{"compound": "CuNiF₆", "space_group": "#148", "method": "r²SCAN+U", "mean atomic volume [Å3/atom]": 11.2}